The reaction [C4H7O2]* + Hf(NMe2)4 → NMe2* + [C4H7O2]Hf(NMe2)3* (Hf(NMe2)4 = tetrakis(dimethylamido)hafnium) at a full inhibitor layer of butanoic acid (bound by nPrCOOH → C4H7O2* + ½ H2; 6.1 per nm²), less one molecule per cell, on clean (111) surface of copper (A = 1.48 nm² per cell) was studied in rev-vdW-DF2//r2SCAN+rVV10 (remark: not checked against measurements), where its apparent activation energy relative to the separated reactants equals 2.30 eV and its Ea from the adsorbed state equals 2.81 eV.
The reaction C2H5O* + H2 → EtOH + H* at a full inhibitor layer of ethanol (bound by EtOH + OH* → C2H5O* + H2O; 5.7 per nm²) on wurtzite CoO(0001) with 5.7 bridging OH per nm² (a model of cobalt's native oxide) (1.40 nm² cell) was studied in optB88-vdW//r2SCAN+rVV10 (remark: r2SCAN+rVV10 missed its lab check on layers' densities and losses; the reference surface relaxed to a lower form; this method nearly closes the oxide's gap), where its apparent activation energy relative to the separated reactants equals 0.50 eV, its reaction energy to the adsorbed products, relative to the separated reactants equals 0.15 eV, its reaction energy between isolated reactants and isolated products equals 1.01 eV, its ΔE_rxn (separated reactants → separated products, surface annealed) equals 0.86 eV and its product desorption energy equals 0.86 eV.
The reaction O-H* + InMe3 → O-InMe2* + CH4 (InMe3 = trimethylindium) at a full inhibitor layer of aniline (bound by aniline + OH* → C6H6N* + H2O; 4.5 per nm²) on amorphous Al2O3 surface bearing 7.2 OH groups per nm² (A = 1.11 nm² per cell) was studied in HSE06-D3(BJ)//r2SCAN+rVV10 (remark: not checked against measurements; one patch of a glass that a learned potential made; the slab has a lower form), where its apparent activation energy relative to the separated reactants equals 1.01 eV, its Ea from the adsorbed state equals 1.55 eV, its ETS(inhibited) − ETS(uninhibited), each at its best site equals 1.84 eV, its reaction energy to the adsorbed products, relative to the separated reactants equals 0.26 eV and its reaction energy between isolated reactants and isolated products equals -1.49 eV.
Within rev-vdW-DF2//r2SCAN+rVV10, the reaction [C7H17NO2Si]H* + Ru(EtCp)2 → [C7H17NO2Si]Ru(EtCp)* + EtCpH (Ru(EtCp)2 = bis(ethylcyclopentadienyl)ruthenium) at a full inhibitor layer of (3-aminopropyl)triethoxysilane (bound by APTES + H* → SiC7H18NO2* + C2H6O; 0.7 per nm²) on SiOCH, modeled as methylated amorphous SiO2 with 2.8 Si-CH3 and 1.4 OH per nm² (A = 1.45 nm² per cell) (remark: not checked against measurements; an unconfirmed saddle; one patch of a glass that a learned potential made; the slab may have a lower form) is found to have an apparent activation energy relative to the separated reactants of 1.36 eV and an Ea from the adsorbed state of 2.12 eV.
Within r2SCAN+rVV10, the reaction HfCl4 → HfCl3* + Cl* at a full inhibitor layer of dichlorodimethylsilane (bound by SiMe2Cl2 + H* → SiC2H6Cl* + HCl; 3.3 per nm²) on amorphous HfO2 surface bearing 6.7 OH groups per nm² (A = 1.19 nm² per cell) (remark: not checked against measurements; an unconfirmed saddle; one patch of a glass that a learned potential made) is found to have an apparent activation energy relative to the separated reactants of 1.10 eV, an Ea from the adsorbed state of 1.78 eV and an ETS(inhibited) − ETS(uninhibited), each at its best site of 3.37 eV.
The reaction Mo(cht)(CO)3 → Mo(cht)(CO)2* + CO* (Mo(cht)(CO)3 = tricarbonyl(cycloheptatriene)molybdenum) at a full inhibitor layer of aniline (bound by aniline → C6H6N* + ½ H2; 2.7 per nm²) on bare W(110) (1.48 nm² cell) was studied in r2SCAN+rVV10 (remark: not checked against measurements; from a constrained structure, not a true saddle), where its apparent activation energy relative to the separated reactants equals -0.81 eV and its ETS(inhibited) − ETS(uninhibited), each at its best site equals 5.26 eV.
The reaction HfCp2Me2 → C12H15Hf* + H* (by C-H scission; HfCp2Me2 = bis(cyclopentadienyl)dimethylhafnium) at a full inhibitor layer of butanal (bound by butanal → C4H7O* + ½ H2; 3.8 per nm²), less one molecule per cell, on bare Ru(0001) (1.57 nm² cell) was studied in rev-vdW-DF2//r2SCAN+rVV10 (remark: not checked against measurements; an unconfirmed saddle), where its apparent activation energy relative to the separated reactants equals -0.41 eV, its Ea from the adsorbed state equals 0.37 eV and its ETS(inhibited) − ETS(uninhibited), each at its best site equals 0.63 eV.
Within HSE06-D3(BJ)//r2SCAN+rVV10, the reaction O-H* + RuCp2 → O-Ru(C5H5)* + CpH (RuCp2 = bis(cyclopentadienyl)ruthenium) on amorphous MoO3 with 4.1 OH per nm² (a model of molybdenum's native oxide) (1.46 nm² cell) (remark: r2SCAN+rVV10 missed its lab check on barriers; from a constrained structure, not a true saddle; its electronic state is in doubt; one patch of a glass that a learned potential made) is found to have an apparent activation energy relative to the separated reactants of 1.69 eV.
Within rev-vdW-DF2//r2SCAN+rVV10, the reaction [C4H7O]* + MoF6 → F* + [C4H7O]MoF5* at a full inhibitor layer of butanal (bound by butanal → C4H7O* + ½ H2; 5.9 per nm²) on clean (110) surface of molybdenum (A = 1.54 nm² per cell) (remark: not checked against measurements; other bonds change too; the top may be a constrained point on the way into the layer) is found to have an apparent activation energy relative to the separated reactants of 0.50 eV.
The reaction Mo(cht)(CO)3 → C10H7MoO3* + H* (by C-H scission, on the surface's metal atoms; Mo(cht)(CO)3 = tricarbonyl(cycloheptatriene)molybdenum) at a full inhibitor layer of trimethoxy(propyl)silane (bound by Si(nPr)(OMe)3 → SiC5H13O2* + CH3O*; 1.7 per nm²) on bare TiN(100) surface (A = 1.78 nm² per cell) was studied in optB88-vdW//r2SCAN+rVV10 (remark: not checked against measurements; an unconfirmed saddle), where its apparent activation energy relative to the separated reactants equals 0.92 eV, its Ea from the adsorbed state equals 1.93 eV and its ETS(inhibited) − ETS(uninhibited), each at its best site equals 1.38 eV.
The reaction [C7H5O2]* + MoO2Cl2 → Cl* + [C7H5O2]MoO2Cl at a full inhibitor layer of benzoic acid (bound by PhCOOH + NH2* → C7H5O2* + NH3; 4.3 per nm²), less one molecule per cell, on amorphous Si3N4 with 4.3 NH2 and 4.3 NH per nm² (1.16 nm² cell) was studied in optB88-vdW//r2SCAN+rVV10 (remark: not checked against measurements; an unconfirmed saddle; its edge-sharing tetrahedra may be unusually reactive; one patch of a glass that a learned potential made; the slab has a lower form), where its apparent activation energy relative to the separated reactants equals 1.24 eV and its Ea from the adsorbed state equals 2.00 eV.